[a collision-limit estimate on PBE0-D3(BJ)] the gas-phase reaction InH3 → InH2 + H (remark: not checked against measurements): log10 of an upper bound on the high-pressure rate constant in s⁻¹ at 200 °C = -14.9, log10 of an upper bound on the high-pressure rate constant in s⁻¹ at 300 °C = -9.4, log10 of an upper bound on the high-pressure rate constant in s⁻¹ at 400 °C = -5.5
[a collision-limit estimate on PBE0-D3(BJ)] gas-phase reaction ZnH(NH2) → ZnH + NH2 (remark: not checked against measurements): log10 of an upper bound on the high-pressure rate constant in s⁻¹ at 200 °C = -20.6, log10 of an upper bound on the high-pressure rate constant in s⁻¹ at 300 °C = -14.0, log10 of an upper bound on the high-pressure rate constant in s⁻¹ at 400 °C = -9.4
[a collision-limit estimate on ωB97M-V//PBE0-D3(BJ)] gas-phase reaction AlMe2(OMe) → AlMe2 + OMe (remark: not checked against measurements): log10 of an upper bound on the high-pressure rate constant in s⁻¹ at 200 °C = -35.9, log10 of an upper bound on the high-pressure rate constant in s⁻¹ at 300 °C = -26.5, log10 of an upper bound on the high-pressure rate constant in s⁻¹ at 400 °C = -19.8
[a collision-limit estimate on ωB97M(2)//PBE0-D3(BJ)] gas-phase reaction Be(OtBu)2 → Be(OtBu) + OtBu (remark: not checked against measurements): log10 of an upper bound on the high-pressure rate constant in s⁻¹ at 200 °C = -37.8, log10 of an upper bound on the high-pressure rate constant in s⁻¹ at 300 °C = -27.9, log10 of an upper bound on the high-pressure rate constant in s⁻¹ at 400 °C = -20.9
[a collision-limit estimate on ωB97M(2)//PBE0-D3(BJ)] the gas-phase reaction GeH3(NHtBu) → GeH3 + NHtBu (remark: not checked against measurements): log10 of an upper bound on the high-pressure rate constant in s⁻¹ at 200 °C = -17.6, log10 of an upper bound on the high-pressure rate constant in s⁻¹ at 300 °C = -11.3, log10 of an upper bound on the high-pressure rate constant in s⁻¹ at 400 °C = -6.8
[a collision-limit estimate on PBE0-D3(BJ)] gas-phase reaction La(NH2)3 → La(NH2)2 + NH2 (remark: not checked against measurements): log10 of an upper bound on the high-pressure rate constant in s⁻¹ at 200 °C = -23.2, log10 of an upper bound on the high-pressure rate constant in s⁻¹ at 300 °C = -15.9, log10 of an upper bound on the high-pressure rate constant in s⁻¹ at 400 °C = -10.9
[a collision-limit estimate on ωB97M(2)//PBE0-D3(BJ)] gas-phase reaction W(CO)5(PMe3) → W(CO)4(PMe3) + CO (remark: not checked against measurements): log10 of an upper bound on the high-pressure rate constant in s⁻¹ at 200 °C = -3.9, log10 of an upper bound on the high-pressure rate constant in s⁻¹ at 300 °C = -0.1, log10 of an upper bound on the high-pressure rate constant in s⁻¹ at 400 °C = 2.6
[a collision-limit estimate on r2SCAN-D4//PBE0-D3(BJ)] gas-phase reaction SiMe3(NH2) → SiMe2(NH2) + Me (remark: not checked against measurements): log10 of an upper bound on the high-pressure rate constant in s⁻¹ at 200 °C = -20.2, log10 of an upper bound on the high-pressure rate constant in s⁻¹ at 300 °C = -13.5, log10 of an upper bound on the high-pressure rate constant in s⁻¹ at 400 °C = -8.8
[a collision-limit estimate on ωB97M-V//PBE0-D3(BJ)] gas-phase reaction LaBr → La + Br (remark: not checked against measurements; spin-contaminated; a ground state's spin is unsure; spin-orbit coupling is treated only roughly): log10 of an upper bound on the high-pressure rate constant in s⁻¹ at 200 °C = -33.0, log10 of an upper bound on the high-pressure rate constant in s⁻¹ at 300 °C = -24.7, log10 of an upper bound on the high-pressure rate constant in s⁻¹ at 400 °C = -18.9
[a collision-limit estimate on r2SCAN-D4//PBE0-D3(BJ)] the gas-phase reaction SiCl3(NH2) → SiCl3 + NH2 (remark: not checked against measurements): log10 of an upper bound on the high-pressure rate constant in s⁻¹ at 200 °C = -29.0, log10 of an upper bound on the high-pressure rate constant in s⁻¹ at 300 °C = -20.9, log10 of an upper bound on the high-pressure rate constant in s⁻¹ at 400 °C = -15.1
[a collision-limit estimate on ωB97M(2)//PBE0-D3(BJ)] gas-phase reaction WCl4(OH)2 → WCl4(OH) + OH (remark: not checked against measurements): log10 of an upper bound on the high-pressure rate constant in s⁻¹ at 200 °C = -13.5, log10 of an upper bound on the high-pressure rate constant in s⁻¹ at 300 °C = -7.9, log10 of an upper bound on the high-pressure rate constant in s⁻¹ at 400 °C = -4.0
[a collision-limit estimate on r2SCAN-D4//PBE0-D3(BJ)] gas-phase reaction [Zr(NH2)4]2 → 2 Zr(NH2)4 (remark: not checked against measurements): log10 of an upper bound on the high-pressure rate constant in s⁻¹ at 200 °C = 4.6, log10 of an upper bound on the high-pressure rate constant in s⁻¹ at 300 °C = 7.4, log10 of an upper bound on the high-pressure rate constant in s⁻¹ at 400 °C = 9.4
[a collision-limit estimate on CCSD(T)//PBE0-D3(BJ)] gas-phase reaction GeMe(OMe)3 → GeMe(OMe)2 + OMe (remark: not checked against measurements): log10 of an upper bound on the high-pressure rate constant in s⁻¹ at 200 °C = -24.8, log10 of an upper bound on the high-pressure rate constant in s⁻¹ at 300 °C = -17.1, log10 of an upper bound on the high-pressure rate constant in s⁻¹ at 400 °C = -11.7
[a collision-limit estimate on PBE0-D3(BJ)] gas-phase reaction GeMe(NH2)3 → GeMe(NH2)2 + NH2 (remark: not checked against measurements): log10 of an upper bound on the high-pressure rate constant in s⁻¹ at 200 °C = -19.8, log10 of an upper bound on the high-pressure rate constant in s⁻¹ at 300 °C = -13.1, log10 of an upper bound on the high-pressure rate constant in s⁻¹ at 400 °C = -8.3
[a collision-limit estimate on ωB97M-V//PBE0-D3(BJ)] gas-phase reaction Co(C2H4)(CO)2(NO) → Co(C2H4)(CO)(NO) + CO (remark: not checked against measurements; the functionals disagree widely; spin-contaminated): log10 of an upper bound on the high-pressure rate constant in s⁻¹ at 200 °C = 9.4, log10 of an upper bound on the high-pressure rate constant in s⁻¹ at 300 °C = 10.9, log10 of an upper bound on the high-pressure rate constant in s⁻¹ at 400 °C = 12.0
[a collision-limit estimate on PBE0-D3(BJ)] gas-phase reaction SnFCl3 → SnCl3 + F (remark: not checked against measurements): log10 of an upper bound on the high-pressure rate constant in s⁻¹ at 200 °C = -30.5, log10 of an upper bound on the high-pressure rate constant in s⁻¹ at 300 °C = -22.2, log10 of an upper bound on the high-pressure rate constant in s⁻¹ at 400 °C = -16.3
[a collision-limit estimate on ωB97M(2)//PBE0-D3(BJ)] gas-phase reaction SiH2F2 → SiHF2 + H (remark: not checked against measurements): log10 of an upper bound on the high-pressure rate constant in s⁻¹ at 200 °C = -27.4, log10 of an upper bound on the high-pressure rate constant in s⁻¹ at 300 °C = -19.6, log10 of an upper bound on the high-pressure rate constant in s⁻¹ at 400 °C = -14.1
[a collision-limit estimate on r2SCAN-D4//PBE0-D3(BJ)] gas-phase reaction TiPh(OMe)3 → Ti(OMe)3 + Ph (remark: not checked against measurements): log10 of an upper bound on the high-pressure rate constant in s⁻¹ at 200 °C = -10.2, log10 of an upper bound on the high-pressure rate constant in s⁻¹ at 300 °C = -4.8, log10 of an upper bound on the high-pressure rate constant in s⁻¹ at 400 °C = -1.0
[a collision-limit estimate on ωB97M-V//PBE0-D3(BJ)] gas-phase reaction SiH3(NiPr2) → SiH2(NiPr2) + H (remark: not checked against measurements): log10 of an upper bound on the high-pressure rate constant in s⁻¹ at 200 °C = -24.7, log10 of an upper bound on the high-pressure rate constant in s⁻¹ at 300 °C = -17.4, log10 of an upper bound on the high-pressure rate constant in s⁻¹ at 400 °C = -12.3
[a collision-limit estimate on ωB97M-V//PBE0-D3(BJ)] gas-phase reaction La(iPr-fmd)3 → La(iPr-fmd)2 + iPr-fmd, iPr-fmd: N,N'-diisopropylformamidinato (remark: not checked against measurements): log10 of an upper bound on the high-pressure rate constant in s⁻¹ at 200 °C = -32.6, log10 of an upper bound on the high-pressure rate constant in s⁻¹ at 300 °C = -23.0, log10 of an upper bound on the high-pressure rate constant in s⁻¹ at 400 °C = -16.2
[a collision-limit estimate on ωB97M-V//PBE0-D3(BJ)] gas-phase reaction B(iBu)3 → B(iBu)2 + iBu (remark: not checked against measurements): log10 of an upper bound on the high-pressure rate constant in s⁻¹ at 200 °C = -25.4, log10 of an upper bound on the high-pressure rate constant in s⁻¹ at 300 °C = -17.1, log10 of an upper bound on the high-pressure rate constant in s⁻¹ at 400 °C = -11.3
[a collision-limit estimate on r2SCAN-D4//PBE0-D3(BJ)] gas-phase reaction InCl2(NEtMe) → InCl2 + NEtMe (remark: not checked against measurements): log10 of an upper bound on the high-pressure rate constant in s⁻¹ at 200 °C = -2.9, log10 of an upper bound on the high-pressure rate constant in s⁻¹ at 300 °C = 1.1, log10 of an upper bound on the high-pressure rate constant in s⁻¹ at 400 °C = 3.8
[a collision-limit estimate on r2SCAN-D4//PBE0-D3(BJ)] gas-phase reaction Ge(OH) → Ge + OH (remark: not checked against measurements): log10 of an upper bound on the high-pressure rate constant in s⁻¹ at 200 °C = -29.6, log10 of an upper bound on the high-pressure rate constant in s⁻¹ at 300 °C = -21.7, log10 of an upper bound on the high-pressure rate constant in s⁻¹ at 400 °C = -16.2
[a collision-limit estimate on r2SCAN-D4//PBE0-D3(BJ)] gas-phase reaction WCl5(py) → WCl5 + pyridine, py: pyridine (remark: not checked against measurements; spin-orbit coupling is treated only roughly): log10 of an upper bound on the high-pressure rate constant in s⁻¹ at 200 °C = 5.7, log10 of an upper bound on the high-pressure rate constant in s⁻¹ at 300 °C = 7.9, log10 of an upper bound on the high-pressure rate constant in s⁻¹ at 400 °C = 9.5
[a collision-limit estimate on r2SCAN-D4//PBE0-D3(BJ)] gas-phase reaction VCl3(NHMe) → VCl3 + NHMe (remark: not checked against measurements): log10 of an upper bound on the high-pressure rate constant in s⁻¹ at 200 °C = -13.6, log10 of an upper bound on the high-pressure rate constant in s⁻¹ at 300 °C = -7.9, log10 of an upper bound on the high-pressure rate constant in s⁻¹ at 400 °C = -4.0
[a collision-limit estimate on ωB97M(2)//PBE0-D3(BJ)] gas-phase reaction RuCp2 → RuCp + Cp (remark: not checked against measurements; far from the other functionals): log10 of an upper bound on the high-pressure rate constant in s⁻¹ at 200 °C = -47.4, log10 of an upper bound on the high-pressure rate constant in s⁻¹ at 300 °C = -35.2, log10 of an upper bound on the high-pressure rate constant in s⁻¹ at 400 °C = -26.7
[a collision-limit estimate on ωB97M(2)//PBE0-D3(BJ)] the gas-phase reaction Si(SiH3)Cl3 → SiCl3 + SiH3 (remark: not checked against measurements): log10 of an upper bound on the high-pressure rate constant in s⁻¹ at 200 °C = -17.5, log10 of an upper bound on the high-pressure rate constant in s⁻¹ at 300 °C = -11.3, log10 of an upper bound on the high-pressure rate constant in s⁻¹ at 400 °C = -6.9
[a collision-limit estimate on PBE0-D3(BJ)] the gas-phase reaction VO(NEt2)3 → VO(NEt2)2 + NEt2 (remark: not checked against measurements): log10 of an upper bound on the high-pressure rate constant in s⁻¹ at 200 °C = -8.6, log10 of an upper bound on the high-pressure rate constant in s⁻¹ at 300 °C = -3.4, log10 of an upper bound on the high-pressure rate constant in s⁻¹ at 400 °C = 0.2
[a collision-limit estimate on PBE0-D3(BJ)] gas-phase reaction TaCl5(NCMe) → TaCl5 + MeCN, NCMe: acetonitrile (remark: not checked against measurements): log10 of an upper bound on the high-pressure rate constant in s⁻¹ at 200 °C = 9.3, log10 of an upper bound on the high-pressure rate constant in s⁻¹ at 300 °C = 10.8, log10 of an upper bound on the high-pressure rate constant in s⁻¹ at 400 °C = 11.9
[a collision-limit estimate on ωB97M-V//PBE0-D3(BJ)] gas-phase reaction MoCpMe(CO)3 → MoMe(CO)3 + Cp (remark: not checked against measurements): log10 of an upper bound on the high-pressure rate constant in s⁻¹ at 200 °C = -24.8, log10 of an upper bound on the high-pressure rate constant in s⁻¹ at 300 °C = -16.7, log10 of an upper bound on the high-pressure rate constant in s⁻¹ at 400 °C = -11.1
[a collision-limit estimate on ωB97M(2)//PBE0-D3(BJ)] gas-phase reaction HfCl4(PMe3) → HfCl4 + PMe3 (remark: not checked against measurements): log10 of an upper bound on the high-pressure rate constant in s⁻¹ at 200 °C = 7.0, log10 of an upper bound on the high-pressure rate constant in s⁻¹ at 300 °C = 8.9, log10 of an upper bound on the high-pressure rate constant in s⁻¹ at 400 °C = 10.3
[a collision-limit estimate on CCSD(T)//PBE0-D3(BJ)] gas-phase reaction CrO2F2 → CrO2F + F (remark: not checked against measurements; the program warned about an electronic state; a large T1 diagnostic): log10 of an upper bound on the high-pressure rate constant in s⁻¹ at 200 °C = -27.6, log10 of an upper bound on the high-pressure rate constant in s⁻¹ at 300 °C = -19.6, log10 of an upper bound on the high-pressure rate constant in s⁻¹ at 400 °C = -14.1